[LDA] Sr2Cd3O5 (strontium cadmium oxide) (No. 71), in the Sr2Zn3O5 lattice: computed band gap = 0.00 eV